Simulation summary

compound; space group; functional; net magnetic moment μ [μB/atom]
monoclinic Ti6TaPt5; P2/m, monoclinic; r2SCAN meta-GGA; 0.00